DFT results

vanadium tungsten boride VWB4 (space group P6/mmm, No. 191) by DFT (r2SCAN) → mean atomic volume 8 Å³ per atom